r²SCAN run on AsSc₆Se₂Te₃ (space group C2/m) finished: mean Bader basin volume (Sc) = 12.0 Å³, mean Bader basin volume (As) = 31.0 Å³, mean Bader basin volume (Te) = 37.2 Å³, mean Bader basin volume (Se) = 30.1 Å³
r2SCAN+rVV10 run on ordered SBr₀.₅Cl₀.₅ (space group P1) finished: mean Bader basin volume (S) = 24.0 Å³, mean Bader basin volume (Br) = 36.6 Å³, mean Bader basin volume (Cl) = 32.1 Å³
r²SCAN run on KNbO₆W (space group Ima2) finished: mean Bader basin volume (K) = 21.9 Å³, mean Bader basin volume (Nb) = 9.0 Å³, mean Bader basin volume (W) = 9.0 Å³, mean Bader basin volume (O) = 15.4 Å³
r²SCAN run on Au₇Sn (space group C2/m) finished: mean Bader basin volume (Au) = 18.4 Å³, mean Bader basin volume (Sn) = 16.8 Å³
r²SCAN run on Ca3Ag2Zn4 (space group C2/m) finished: mean Bader basin volume (Ca) = 15.9 Å³, mean Bader basin volume (Ag) = 28.9 Å³, mean Bader basin volume (Zn) = 23.6 Å³
r²SCAN run on AlCa₂Pt₂Zn (space group Ibam) finished: mean Bader basin volume (Ca) = 14.6 Å³, mean Bader basin volume (Pt) = 36.7 Å³, mean Bader basin volume (Zn) = 14.5 Å³, mean Bader basin volume (Al) = 7.3 Å³
r2SCAN+rVV10 run on As₂InK₃ (space group Ibam) finished: mean Bader basin volume (K) = 25.2 Å³, mean Bader basin volume (In) = 22.6 Å³, mean Bader basin volume (As) = 49.7 Å³
r2SCAN+U run on CaCuO2 (space group Cmmm) finished: mean Bader basin volume (Ca) = 10.9 Å³, mean Bader basin volume (Cu) = 11.0 Å³, mean Bader basin volume (O) = 13.0 Å³
r²SCAN run on CaMn4Sn6 (space group I-42m) finished: mean Bader basin volume (Ca) = 15.6 Å³, mean Bader basin volume (Mn) = 14.4 Å³, mean Bader basin volume (Sn) = 28.5 Å³
r²SCAN run on Cr₄GaS₈ (space group F4̄3m) finished: mean Bader basin volume (Ga) = 12.9 Å³, mean Bader basin volume (Cr) = 9.5 Å³, mean Bader basin volume (S) = 23.8 Å³
r²SCAN run on BaNb₄O₆ (space group P4/mmm) finished: mean Bader basin volume (Ba) = 22.0 Å³, mean Bader basin volume (Nb) = 12.5 Å³, mean Bader basin volume (O) = 12.1 Å³
r²SCAN run on WC-type zirconium monotelluride finished: mean Bader basin volume (Zr) = 17.9 Å³, mean Bader basin volume (Te) = 30.7 Å³